Be3 Hg2 S4 Se1 (#119) by r²SCAN -> bulk modulus 77 GPa
1T-TiSe2 (P-3m1) by LDA -> bulk modulus 50 GPa
H1 I1 Na2 (#123) by PET-MAD-S 1.6+D3(BJ) (machine-learned potential) -> bulk modulus 21 GPa
LaIr2 (Fd-3m) by CHGNet 0.3.0 (machine-learned potential) -> bulk modulus 165 GPa
C8H12S4 (#2) by rVV10 -> bulk modulus 12 GPa
Ag8Pb (I4/mmm) by PET-OMat-S (machine-learned potential) -> bulk modulus 75 GPa
Fe4 Ni1 Pt3 (#47) by r²SCAN -> bulk modulus 210 GPa
Al1 Ni3 (#139) by CHGNet 0.3.0 (machine-learned potential) -> bulk modulus 179 GPa; vs experimental value: Al1 Ni3 (γ', Pm-3m): bulk modulus = 174.3 GPa
Cd1 Sb2 (#98) by r²SCAN -> bulk modulus 34 GPa
Ni2 Si2 Zr1 (#139) by SevenNet-l3i5 (machine-learned potential) -> bulk modulus 183 GPa
Cr1 Ir1 (#123), same cell size and shape as VIr by GAM -> bulk modulus 125 GPa
Cr4Co2CAs (P-3m1) by r²SCAN -> bulk modulus 228 GPa
Al3 Mn1 Ni2 (#123) by PBEsol -> bulk modulus 163 GPa
Co3 N1 Rh1 (#221) by r²SCAN -> bulk modulus 244 GPa
Fe6CGe2 (P-62m) by MACE-MPA-0 (machine-learned potential) -> bulk modulus 164 GPa
Co1 O3 Pd1 (#146), ordered R3 structure with 62% unlike-atom pairs by MACE-MPA-0 (machine-learned potential) -> bulk modulus 160 GPa
YTiCu6 (Pmm2) by PBEsol -> bulk modulus 118 GPa
TiNi2Al5 (P2/m) by HSE06 -> bulk modulus 124 GPa
Be4 Cd1 S1 Te6 Zn2 (#8) by PET-MAD-S 1.6 (machine-learned potential) -> bulk modulus 53 GPa
Ag1 Au1 Ga2 La1 (#129) by rVV10 -> bulk modulus 76 GPa
Al1 Cs1 Se2 (#15), same cell size and shape as CsGaSe2 by PBEsol -> bulk modulus 14 GPa
Lu2 Pt5 Si2 (#123) by r²SCAN -> bulk modulus 180 GPa
Al1 Cu4 Zn1 (#12) by r²SCAN (remark: doubtful: it relaxed to a cell whose proportions differ from the given one's by over 8%) -> bulk modulus 145 GPa
CaBi2GeO6 (R3) by SevenNet-0 (machine-learned potential) -> bulk modulus 83 GPa